DFT results

Within HSE06, Ni<sub>2</sub>La<sub>3</sub>S<sub>6</sub> [I4/mmm] ((001) in-plane biaxial strain of -1.2%) is found to have a calculated band gap of 0.0 eV.
LaMnGe [Pmmn] (spins parallel) was studied in r2SCAN+SOC, where its calculated band gap equals 0.0 eV.
Within LC-ωPBE, C<sub>6</sub>H<sub>8</sub>Al<sub>2</sub>O<sub>4</sub> [P-1] (external pressure of 1.5 GPa) is found to have a calculated band gap of 9.0 eV.
4H-ZnS [P63mc] (+1% biaxial strain in the (11-20) plane) was studied in evGW@r2SCAN, where its calculated band gap equals 3.9 eV. When unstrained ZnS (4H, P63mc) is measured, the band gap is 3.85 eV.
SnHf<sub>2</sub>GeO<sub>8</sub> [Cmmm] (cell parameters taken from Hf<sub>2</sub>TiGeO<sub>8</sub>) was studied in HSE06, where its calculated band gap equals 4.0 eV.
C<sub>6</sub>H<sub>10</sub>INO<sub>2</sub> [P-1] (external pressure of 4 GPa) was studied in DD-r2SCANH, where its calculated band gap equals 6.3 eV.
Within GW (G₀W₀@r2SCAN), SbSe<sub>2</sub> [C2/m] (ε<sub>biax</sub> = +2% in the (001) plane, all other strains zero) is found to have a calculated band gap of 1.3 eV.
Within optPBE-vdW, CaIrCoSi2 [F222] (I-4m2 order) is found to have a calculated band gap of 0.0 eV.
Within HSE06, CaB<sub>2</sub>O<sub>3</sub>F<sub>2</sub> [P31m] (cell parameters taken from SrB<sub>2</sub>O<sub>3</sub>F<sub>2</sub>) is found to have a calculated band gap of 8.1 eV.
BaS<sub>6</sub> [C2/c] was studied in PBEsol, where its calculated band gap equals 1.0 eV.
Within r2SCAN, Al<sub>4</sub>Cu<sub>5</sub>Pt [P3m1] ((0001) in-plane biaxial strain of -2.4%) is found to have a calculated band gap of 0.0 eV.
Within r2SCAN, VO<sub>2</sub>(R) ([110], [001] shear strain component = +1.2%) is found to have a calculated band gap of 0.0 eV. Measurements on unstrained VO2 (P21/c) find a band gap of 0.6 eV (298 K).